Computed values

## BaSrGeS4 [P21/m]
r2SCAN+rVV10 shifted to the HSE06 gap results
refractive index for 589 nm light polarised parallel to the b-axis: 2.25
n (λ = 589 nm, E nearly ⊥ bc): 2.26
principal index of refraction at λ = 589 nm with vibration direction 9° from c: 2.30

## Bi2ZnCrO6 (bismuth zinc chromium oxide) [P1]
r2SCAN+U shifted to the HSE06 gap results
refractive index at 589 nm in a direction 23° from the b axis: 2.53
principal index of refraction at λ = 589 nm with vibration direction 57° from c: 2.57
refractive index n at 31° from [100] (λ = 589 nm): 2.80

## Pb3Te2Cl2 [C2/m]
r2SCAN shifted to the HSE06 gap with spin–orbit coupling results
principal index of refraction at λ = 589 nm with vibration direction 29° from c: 3.16
refractive index for 589 nm light polarised parallel to the b-axis: 4.70
refractive index n at 12° from [100] (λ = 589 nm): 5.06

## Li3AgO3 (lithium silver oxide) [P42/mnm]
r2SCAN shifted to the HSE06 gap results
n(E ⊥ c) at 589 nm: 2.63
refractive index at 589 nm for light polarized along c: 1.78

## Sr3MgBr8 (strontium magnesium bromide) [C222]
r2SCAN+rVV10 shifted to the HSE06 gap results
index of refraction along a at a wavelength of 589 nm: 1.72
refractive index for 589 nm light polarised parallel to the b-axis: 1.73
refractive index at 589 nm for light polarized along c: 1.74

## KV6O11 [P21]
r2SCAN+U shifted to the HSE06 gap results
refractive index n at 17° from [100] (λ = 589 nm): 3.06
refractive index for 589 nm light polarised parallel to the b-axis: 2.78
principal index of refraction at λ = 589 nm with vibration direction 46° from c: 3.20

## Pb2TeO5 [C2/c]
r2SCAN shifted to the HSE06 gap results
refractive index n at 10° from [100] (λ = 589 nm): 2.30
refractive index (589 nm, nearly ⊥ ab plane): 2.35
refractive index for 589 nm light polarised parallel to the b-axis: 2.38

## Cu2InGaS4 (copper indium gallium sulfide) [I-4]
r2SCAN shifted to the HSE06 gap results
n(E ⊥ c) at 589 nm: 2.90
refractive index at 589 nm for light polarized along c: 2.84